{"formula": "clean GaN(11-20)", "case": "neutral Ca atom on Ga's site, 1.14 nm² cell", "xc": "rev-vdW-DF2//r2SCAN+rVV10", "remark": "r2SCAN+rVV10 missed its lab check; includes a rearrangement of the surface", "segregation energy from the fifth atomic layer to the top atomic layer (negative if favourable) [eV]": -2.31}
{"formula": "clean (11-20) surface of GaN", "case": "neutral P atom on N's site, lateral cell area of 1.14 nm²", "xc": "r2SCAN+rVV10", "remark": "this method missed its lab check", "segregation energy from the fifth atomic layer to the top atomic layer (negative if favourable) [eV]": -2.58, "segregation energy from the fifth atomic layer to the second atomic layer (negative if favourable) [eV]": -0.41, "segregation energy from the fifth atomic layer to the third atomic layer (negative if favourable) [eV]": -0.24, "segregation energy from the fifth atomic layer to the fourth atomic layer (negative if favourable) [eV]": -0.06}